{"formula": "Si: silicon with 2 B and 1 F added, and 1 Si removed, in charge state −1, structure 808b7a", "xc": "PBEsol", "energy change from the start [eV]": -0.18}